Calculated properties

| compound | symmetry | case | functional | remark | magnetic moment [μB/atom] |
|---|---|---|---|---|---|
| Mn-Fe-Co-Ni compound Mn3FeCo2Ni6 | Pmm2, #25 | - | HSE | - | 1.80 |
| ScMn2Al4 | I4/mmm | - | r²SCAN | - | 0.64 |
| Hf2VS5Te | P3m1, #156 | - | PBEsol+SOC | - | 0.13 |
| RbErS2 (rubidium erbium sulfide) | R-3m, #166 | -1% uniaxial strain along [1-100] | GGA-PBEsol | - | 0.75 |
| TiMn2Se6 | P-3m1 | - | rev-vdW-DF2 | - | 0.61 |
| Ba3V2O3S4 | P63, #173 | - | GGA-PBEsol | - | 0.15 |
| Pt-Co-Cu compound Pt2Co5Cu | Cmmm, #65 | - | r²SCAN | - | 1.30 |
| Co-Mn-Pd compound Co2MnPd | P4/nmm, #129 | - | DFT-LDA | - | 1.22 |
| C14H8Fe2N6O4S4 | P-1, #2 | at 6 GPa | DFT-LDA | - | 0.05 |
| MnFeF6 (manganese iron fluoride) | R-3, #148 | on the lattice of MnNiF6 | GGA-PBEsol | - | 0.88 |
| Fe-Ir-Zn compound FeIr2Zn | P4/mmm, #123 | +1% biaxial strain in the (001) plane | TPSS | - | 0.00 |
| Mn-Fe-Pd-Ni compound MnFe3PdNi5 | Pmm2, #25 | - | BEEF-vdW | - | 1.53 |
| layered perovskite K2MnF4 | - | - | r²SCAN0 | - | 0.71 |
| Ti2Rh2Co2ZnAl | P4mm | - | GGA-PBEsol | - | 0.10 |
| VSn4S8Se2 | P3m1, #156 | - | HSE | - | 0.07 |
| Mn-Fe-Pt-Ni compound MnFePtNi | Pmmm, #47 | at 1.5 GPa | TPSS | - | 0.00 |
| IrMn | P4/mmm | - | rMS-RPBEl | - | 0.00 |
| C4H12Br4CuN2 | C2/c, #15 | at 3 GPa | rVV10 | - | 0.04 |
| Cs2VBr4I2 | I4/mmm, #139 | - | r²SCAN | doubtful: the cells may be in different spin or electronic states, so their differences needn't come from the stated change | 0.11 |
| VMoF6 (vanadium molybdenum fluoride) | R-3, #148 | - | DFT-LDA | - | 0.62 |
| FePbGe (iron lead germanide) | P4/mbm, #127 | - | r²SCAN | - | 0.85 |
| Mn-Pd compound Mn4Pd5 | I4/mmm, #139 | - | r²SCAN | not the ground state | 2.04 |
| BaSrMnSbO6 | F-43m, #216 | - | r²SCAN | - | 0.40 |
| Mn-Co-Mg compound MnCo2Mg3 | P4/mmm, #123 | on the lattice of MnCo2Tl3 | DFT-LDA | - | 1.17 |